Computed values

According to PBE+D3(BJ), the neutral point defect v_{Te} (site 3 of 4) in WSTe [P3m1] (36-atom supercell, referenced to the pure elements) has an energy of formation of 2.21 eV. According to PBE, a neutral Cd-on-Na antisite in Na2Li4CdCl8 [I4/mmm] (30-atom cell, from the pure elements) has an energy of formation of 3.58 eV. At the r²SCAN+rVV10 level, the neutral point defect O_{i} in MoWSeTe3 [P3m1] (24-atom supercell, referenced to the pure elements) (remark: doubtful: it includes the strain energy of another functional's geometry) shows an energy of formation of 0.85 eV. According to PBEsol, the neutral point defect v_{Re} (site 1 of 2) in MgZn2-type Re2Zr (in the rhenium-rich limit, using a cell of 36 atoms) has an energy of formation of 2.91 eV. At the LDA level, the neutral point defect Al_{i} in AlN (aluminum nitride) (in the aluminum-rich limit, using a cell of 36 atoms) (remark: doubtful: it includes the strain energy of another functional's geometry) shows an energy of formation of 9.53 eV. At the AM05 level, the neutral point defect H_{i} in CaI2 (calcium iodide) [Pnnm] (in the calcium-rich limit, using a cell of 24 atoms) shows an energy of formation of 2.00 eV. According to LDA, the neutral point defect v_{P} (next to 1 Ga and 3 In) in Ga3In2P3As2 [Cm] (30-atom supercell, referenced to the pure elements) has an energy of formation of 2.47 eV. According to PBEsol+D3(BJ), a neutral Bi vacancy in BiSbTe3 [C2/m] (30-atom cell, from the pure elements) (remark: doubtful: it includes the strain energy of another functional's geometry) has an energy of formation of 2.63 eV. At the r²SCAN level, a neutral Ge-on-Si antisite in GeSiO4 [Cmmm] (under -1.5% of biaxial strain in the (001) plane ({001} on the underlying tetragonal axes), 24-atom cell, from the pure elements) (remark: doubtful: it includes the strain energy of another functional's geometry) shows an energy of formation of 3.24 eV. According to LDA, the neutral point defect v_{Al} in TlAlF4 (thallium tetrafluoroaluminate) [I4/mcm] (24-atom supercell, referenced to the pure elements) (remark: doubtful: it includes the strain energy of another functional's geometry) has an energy of formation of 13.46 eV. According to PBE, the neutral point defect v_{Fe} (next to 6 Co and 2 Fe) in FeCo [C2/m] (in the cobalt-rich limit, using a cell of 24 atoms) has an energy of formation of 1.87 eV. At the PBEsol level, the neutral point defect v_{Ag} in AuAgTi6 [Fm-3m] (32-atom supercell, referenced to the pure elements) (remark: doubtful: it includes the strain energy of another functional's geometry) shows an energy of formation of 2.65 eV. According to PBE, the neutral point defect v_{Si} in β-silicon nitride (in the silicon-rich limit, using a cell of 28 atoms) has an energy of formation of 11.30 eV. At the r²SCAN level, the neutral point defect Ge_{i} in Mg2GeSiO6 [R3] (40-atom supercell, referenced to the pure elements) (remark: doubtful: it includes the strain energy of another functional's geometry) shows an energy of formation of 8.09 eV. At the PET-OMat-S (machine-learned potential) level, the neutral point defect v_{P} in K3P (potassium phosphide) [P6_3/mmc] (in the potassium-rich limit, using a cell of 24 atoms) shows an energy of formation of 0.98 eV. At the r²SCAN level, the neutral point defect C_{i} in Hf5TaCN5 [P3m1] (36-atom supercell, referenced to the pure elements) (remark: doubtful) shows an energy of formation of 3.37 eV. At the PBE level, the neutral point defect v_{F} (site 3 of 4) in Sc2LuF9 [Cmmm] (24-atom supercell, referenced to the pure elements) (remark: doubtful: it includes the strain energy of another functional's geometry) shows an energy of formation of 6.36 eV. At the PBE level, the neutral point defect v_{O} (site 1 of 4) in LiCsH4SO5 [Cm] (24-atom supercell, referenced to the pure elements) shows an energy of formation of 3.56 eV. At the PBE level, the neutral point defect v_{S} (site 3 of 3) in Sn4S7Se [R3m] (24-atom supercell, referenced to the pure elements) shows an energy of formation of 1.38 eV. At the PBE level, the neutral point defect Lu_{Ag} in Bi2AgIrLu2 [R3m] (24-atom supercell, referenced to the pure elements) (remark: doubtful: it includes the strain energy of another functional's geometry) shows an energy of formation of 2.99 eV. At the SevenNet-0 (machine-learned potential) level, the neutral point defect v_{Sc} (site 1 of 2) in GaInSc4N6 [C2/m] (24-atom supercell, referenced to the pure elements) shows an energy of formation of 7.40 eV. According to PBE, a neutral N vacancy (next to 2 Al and 4 Sc) in ScAlN2 [P4/mmm] (32-atom cell, from the pure elements) (remark: doubtful: it includes the strain energy of another functional's geometry) has an energy of formation of 3.40 eV. At the PET-OMat-S (machine-learned potential) level, the neutral point defect v_{Al} (next to 1 As and 3 Sb) in Al2AsSb [R3m] (28-atom supercell, referenced to the pure elements) shows an energy of formation of 2.34 eV. According to r²SCAN+rVV10, the neutral point defect v_{In} (next to 4 As) in GaInPAs [P3m1] (32-atom supercell, referenced to the pure elements) (remark: doubtful: it includes the strain energy of another functional's geometry) has an energy of formation of 2.66 eV. According to PET-OMAD-S (machine-learned potential), the neutral point defect v_{C} (next to 2 Hf and 4 Ta) in TaHfC2 [P4/mmm] (32-atom supercell, referenced to the pure elements) has an energy of formation of 1.12 eV. At the MACE-MPA-0 (machine-learned potential) level, the neutral point defect H_{i} in HfSiSe (hafnium silicon selenide) [P4/nmm] (24-atom supercell, referenced to the pure elements) (remark: doubtful: it relaxed to a cell whose proportions differ from the given one's by over 8%) shows an energy of formation of 0.53 eV. According to PBEsol, the neutral point defect v_{N} (next to 5 Sc and 1 Y) in Sc4YN5 [I4/mmm] (50-atom supercell, referenced to the pure elements) has an energy of formation of 3.24 eV. According to PET-OMat-S+D3(BJ) (machine-learned potential), the neutral point defect v_{O} in Li2O (lithium oxide) [Fm-3m] (in the lithium-rich limit, using a cell of 48 atoms) has an energy of formation of 1.40 eV. At the PBE level, the neutral point defect v_{Mg} (next to 2 Al and 10 Mg) in BiAlMg14 [P-6m2] (32-atom supercell, referenced to the pure elements) shows an energy of formation of 0.78 eV. According to PBE, the neutral point defect Mo_{W} (site 1 of 3) in MoW3S6Se2 [P3m1] (36-atom supercell, referenced to the pure elements) (remark: doubtful: it includes the strain energy of another functional's geometry) has an energy of formation of -0.28 eV. At the PBE level, the neutral point defect v_{Li} in Li2ClBr [R-3m] (28-atom supercell, referenced to the pure elements) shows an energy of formation of 3.92 eV. According to PBE+D3(BJ), the neutral point defect v_{S} (next to 3 Sb) in BiSb3S2Te4 [Cm] (30-atom supercell, referenced to the pure elements) has an energy of formation of 1.66 eV.